crystal  case  method  remark  result
clean Ru(0001)  tricarbonyl(2,3-dimethylbutadiene)ruthenium adsorbed on a full inhibitor layer of trimethoxy(propyl)silane (bound by Si(nPr)(OMe)3 → SiC6H15O3* + ½ H2; 1.9 per nm²), at a gas pressure of 10 Pa, in a 1.57 nm² simulation cell  transition-state theory on rev-vdW-DF2//r²SCAN+rVV10  not checked against measurements; with estimated vibrations  log₁₀ of the equilibrium fractional surface coverage of the undissociated molecule at 250 °C, reactions excluded -11.4
aminated m-HfO₂(001) surface with bridging NH₂ and bridging OH coverages of 3.8 and 3.8 nm⁻², respectively  O atom (bonded to C, and to 2 Hf of the surface) of intact adsorbed acetic acid, adsorption density 0.95 nm⁻²  PBEsol ΔSCF on r²SCAN+rVV10 geometries  not checked against measurements; the surface is metastable, as it has a lower form; at best metastable, as a reacted form is lower; a bond of the surface opens  O 1s binding energy minus that of O bonded to C in gaseous AcOH -2.23 eV
the gas-phase reaction BrF3 → BrF2 + F  -  a collision-limit estimate on PBE0-D3(BJ)  not checked against measurements  log10 of an upper bound on the high-pressure rate constant in s⁻¹ at 200 °C -7.7; log10 of an upper bound on the high-pressure rate constant in s⁻¹ at 300 °C -3.3; log10 of an upper bound on the high-pressure rate constant in s⁻¹ at 400 °C -0.3
rock-salt Al₀.₇₅Sc₀.₂₅N with 6.25% of the cations replaced by Zn and 2.08% of the N atoms removed for charge neutrality  σ = 0, single SQS configuration, Al₃₃Sc₁₂Zn₃N₄₇  GGA-PBEsol  not checked against measurements  lattice constant a 4.189 Å
SiO2 on the polar faces of 4H-SiC (model 3)  C atom (bonded to 4 Si at 1.90 to 1.96 Å; 1.9 Å from the defect's centre; 1.2 Å into the 4H-SiC from the interface at the Si face (0001) of 4H-SiC) at a Si dangling bond (backed by three C) (charge 0; spin moment 1 μB; 0.7 Å into the 4H-SiC from the interface at the Si face (0001) of 4H-SiC) in a stack  HSE06 ΔSCF  atoms' shifts narrowly missed their lab check; one small model of the interface; the mean of any spin-split line  shift in the carbon 1s core-electron binding energy from its mean inside the pristine 4H-SiC 0.45 eV
subsurface interstitial B under the Al/Ni-terminated NiAl(110) surface  1.4 B atoms/nm², most stable site up to 2.15 Å deep  rev-vdW-DF2  -  height of B relative to the top atomic plane of the clean surface -0.74 Å; shortest B–Ni distance 1.97 Å; shortest B–Al distance 2.13 Å; B Bader charge -0.93 e
amorphous InGaZnO4 (cooled at 3 K/ps)  O atom (bonded to 2 In and 2 Zn at 2.00 to 2.15 Å), defect-free, quenched sample 5  r²SCAN with semicore states  such values missed their lab check; a learned potential made the glass  ¹⁷O QCC (C_Q) -4.37 MHz
substitutional hydrogen on an oxygen site, H_O, in amorphous indium gallium zinc oxide (In:Ga:Zn = 1:3:2)  q = 0, H–Ga = 1.55 and 2.00 Å, nearest O at 2.24 Å from H  r2SCAN meta-GGA  a learned potential made the glass  Bader charge on H -0.42 e